Al3 Fe4 Si1 in P4/mmm; PBEsol+SOC; net magnetization: 0.23 μ_B/atom